Calculated properties

At the DFT-r2SCAN level, a neutral C interstitial defect (C$_\text{i}$) in Al$_{4}$CuPt in R-3m (24-atom cell) shows a density of states within about 0.4 eV of the Fermi energy of 0.295 states/eV per atom.

According to DFT-PBEsol, a neutral missing Al atom (VAl) in GaAlNb$_{6}$ in Pm-3 (32-atom cell) has a density of states within about 0.4 eV of the Fermi energy of 1.274 states/eV per atom.

At the PBE+D3(BJ) level, SnMo$_{2}$WTe$_{8}$ in Pm shows a density of states within about 0.4 eV of the Fermi energy of 0.485 states/eV per atom.

According to DFT (LDA), L12-ordered AgCu$_{3}$ has a density of states within about 0.4 eV of the Fermi energy of 0.295 states/eV per atom and an enthalpy of mixing ΔH$_{mix}$ with respect to pure Fm-3m silver and Fm-3m copper of 79.65 meV per atom.

At the GFN1-xTB (tight binding) level, a neutral O interstitial defect (O$_\text{i}$) in Ge in I4$_{1}$/amd (under +0.5% of biaxial strain in the (001) plane, 32-atom cell) (remark: doubtful) shows a density of states within about 0.4 eV of the Fermi energy of 0.054 states/eV per atom.

According to DFT-PBEsol, a neutral Ti-on-Zr antisite defect (TiZr) in TiZrSi$_{2}$ in Pmc2$_{1}$ (32-atom cell) has a density of states within about 0.4 eV of the Fermi energy of 0.385 states/eV per atom.

According to WC, Mo on the Ti site (MoTi) in Ru$_{2}$NbTi in Fm-3m (25% Mo) (remark: doubtful) has a density of states within about 0.4 eV of the Fermi energy of 1.052 states/eV per atom.

At the DFT-PBE level, hexagonal close-packed Ru shows a density of states within about 0.4 eV of the Fermi energy of 0.820 states/eV per atom.